DFT results

| formula | space group | system | method | remark | result |
|---|---|---|---|---|---|
| ZrTiSe4 | P2/m | +1.5% biaxial strain in the (100) plane | optB88-vdW | doubtful: the average over energy may be far from the value at the Fermi level itself, and can even change the other way | density of states within about 0.2 eV of the Fermi energy 0.218 states/eV per atom |
| KLaS₂ | R3̄m, No. 166 | ε_[11̄00] = +1.5%, uniaxial | PET-OMat-S (machine-learned potential) | - | energy relative to the unstrained structure 1.303 meV per atom; uniaxial stress (tension positive) 0.958 GPa |
| YPd | Cmcm, No. 63 | ε_[010] = -1.2%, uniaxial | MACE-MPA-0 (machine-learned potential) | - | lowest zone-center optical phonon frequency (negative if imaginary) 89.16 cm-1 |
| AsNO | Cc, No. 9 | - | GW (G0W0@r²SCAN) | - | computed band gap 4.86 eV |